First-principles data

Ca2Pt6As (calcium platinum arsenide) (C2/m) was studied in r2SCAN meta-GGA, where its colour parameter L* equals 79, its a* equals 4, its b* value equals 4 and its metric chroma C*ab equals 5.